{"formula": "CsKFeGeTe4", "sg": "I222", "xc": "DFT (PBEsol)", "longitudinal sound velocity v_l (polycrystalline) [km/s]": 2.467, "transverse wave speed c_T in a polycrystalline solid [km/s]": 1.317, "θ_D^el [K]": 135.8}
{"formula": "ScTiW4", "sg": "F-43m, #216", "xc": "SevenNet-0 (machine-learned potential)", "longitudinal sound velocity v_l (polycrystalline) [km/s]": 4.573, "transverse wave speed c_T in a polycrystalline solid [km/s]": 1.922, "θ_D^el [K]": 246.4}
{"formula": "Fe2NiPt3", "sg": "C2/m, #12", "xc": "DFT (PBEsol)", "longitudinal sound velocity v_l (polycrystalline) [km/s]": 4.827, "transverse wave speed c_T in a polycrystalline solid [km/s]": 2.532, "θ_D^el [K]": 356.2}
{"formula": "Al3AsInSb3", "sg": "Cm, #8", "xc": "DFT (PBEsol)", "longitudinal sound velocity v_l (polycrystalline) [km/s]": 4.458, "transverse wave speed c_T in a polycrystalline solid [km/s]": 2.476, "θ_D^el [K]": 268.3}
{"formula": "NW", "sg": "Pm-3m, #221", "xc": "PET-OMAD-S (machine-learned potential)", "longitudinal sound velocity v_l (polycrystalline) [km/s]": 6.587, "transverse wave speed c_T in a polycrystalline solid [km/s]": 3.758, "θ_D^el [K]": 552.3}
{"formula": "K2O6TaZr", "sg": "Fm-3m, #225", "xc": "SevenNet-l3i5 (machine-learned potential)", "longitudinal sound velocity v_l (polycrystalline) [km/s]": 6.965, "transverse wave speed c_T in a polycrystalline solid [km/s]": 3.725, "θ_D^el [K]": 512.6}
{"formula": "MgNY3", "sg": "Pm-3m, #221", "xc": "PET-MAD-S 1.6 (machine-learned potential)", "longitudinal sound velocity v_l (polycrystalline) [km/s]": 5.724, "transverse wave speed c_T in a polycrystalline solid [km/s]": 3.457, "θ_D^el [K]": 399.7}
{"formula": "HgMg2Se3TeZn", "sg": "Pmm2, #25", "xc": "DFT (PBEsol)", "longitudinal sound velocity v_l (polycrystalline) [km/s]": 3.696, "transverse wave speed c_T in a polycrystalline solid [km/s]": 1.769, "θ_D^el [K]": 196.5}
{"formula": "NbIrTiAl", "sg": "F-43m", "xc": "PET-OMat-S (machine-learned potential)", "remark": "not the ground state", "longitudinal sound velocity v_l (polycrystalline) [km/s]": 5.262, "transverse wave speed c_T in a polycrystalline solid [km/s]": 2.576, "θ_D^el [K]": 342.2}
{"formula": "AlGaTe5", "sg": "I-4, #82", "xc": "DFT (PBEsol)", "longitudinal sound velocity v_l (polycrystalline) [km/s]": 2.911, "transverse wave speed c_T in a polycrystalline solid [km/s]": 1.850, "θ_D^el [K]": 194.2}
{"formula": "BiEu2Sb2", "sg": "Immm, #71", "xc": "r2SCAN meta-GGA", "longitudinal sound velocity v_l (polycrystalline) [km/s]": 3.132, "transverse wave speed c_T in a polycrystalline solid [km/s]": 1.774, "θ_D^el [K]": 185.6}
{"formula": "Li2YScSeS3", "sg": "Pm", "xc": "DFT (PBEsol)", "longitudinal sound velocity v_l (polycrystalline) [km/s]": 5.278, "transverse wave speed c_T in a polycrystalline solid [km/s]": 3.089, "θ_D^el [K]": 381.5}
{"formula": "AlAs3GaIn2Sb", "sg": "Cm, #8", "xc": "PET-OMat-S (machine-learned potential)", "longitudinal sound velocity v_l (polycrystalline) [km/s]": 4.216, "transverse wave speed c_T in a polycrystalline solid [km/s]": 2.383, "θ_D^el [K]": 259.5}
{"formula": "TiWZn4", "sg": "F-43m", "xc": "MACE-MPA-0 (machine-learned potential)", "longitudinal sound velocity v_l (polycrystalline) [km/s]": 5.415, "transverse wave speed c_T in a polycrystalline solid [km/s]": 2.857, "θ_D^el [K]": 392.8}
{"formula": "CsKO3Pb2", "sg": "C2, #5", "xc": "DFT (PBEsol)", "longitudinal sound velocity v_l (polycrystalline) [km/s]": 2.289, "transverse wave speed c_T in a polycrystalline solid [km/s]": 1.257, "θ_D^el [K]": 144.4}
{"formula": "AsLaP4Sc4", "sg": "Imm2, #44", "xc": "DFT (PBEsol)", "longitudinal sound velocity v_l (polycrystalline) [km/s]": 6.217, "transverse wave speed c_T in a polycrystalline solid [km/s]": 3.562, "θ_D^el [K]": 432.5}
{"formula": "AlB2GaIn2P6", "sg": "P1, #1", "xc": "PET-OMat-S (machine-learned potential)", "longitudinal sound velocity v_l (polycrystalline) [km/s]": 6.333, "transverse wave speed c_T in a polycrystalline solid [km/s]": 3.658, "θ_D^el [K]": 454.2}
{"formula": "In4AlP2N3", "sg": "Imm2", "xc": "PET-MAD-S 1.6 (machine-learned potential)", "longitudinal sound velocity v_l (polycrystalline) [km/s]": 5.529, "transverse wave speed c_T in a polycrystalline solid [km/s]": 2.901, "θ_D^el [K]": 368.9}
{"formula": "Fe5Rh", "sg": "C2/m, #12", "xc": "DFT (PBEsol)", "longitudinal sound velocity v_l (polycrystalline) [km/s]": 5.867, "transverse wave speed c_T in a polycrystalline solid [km/s]": 3.148, "θ_D^el [K]": 461.1}
{"formula": "MgCd3Se4", "sg": "P-43m", "xc": "PET-OMAD-S (machine-learned potential)", "longitudinal sound velocity v_l (polycrystalline) [km/s]": 3.650, "transverse wave speed c_T in a polycrystalline solid [km/s]": 1.658, "θ_D^el [K]": 184.0}
{"formula": "Ba2O6SeZn", "sg": "Fm-3m, #225", "xc": "PET-OMat-S (machine-learned potential)", "longitudinal sound velocity v_l (polycrystalline) [km/s]": 5.258, "transverse wave speed c_T in a polycrystalline solid [km/s]": 2.616, "θ_D^el [K]": 369.1}
{"formula": "Al2PAs", "sg": "C2/m", "xc": "DFT (PBEsol)", "longitudinal sound velocity v_l (polycrystalline) [km/s]": 6.413, "transverse wave speed c_T in a polycrystalline solid [km/s]": 3.580, "θ_D^el [K]": 421.7}
{"formula": "Cl6K2S", "sg": "Fm-3m, #225", "xc": "PET-MAD-S 1.6 (machine-learned potential)", "longitudinal sound velocity v_l (polycrystalline) [km/s]": 3.690, "transverse wave speed c_T in a polycrystalline solid [km/s]": 2.155, "θ_D^el [K]": 241.6}
{"formula": "Hf4GeC3", "sg": "Pm-3m", "xc": "DFT-LDA", "longitudinal sound velocity v_l (polycrystalline) [km/s]": 5.747, "transverse wave speed c_T in a polycrystalline solid [km/s]": 3.422, "θ_D^el [K]": 470.8}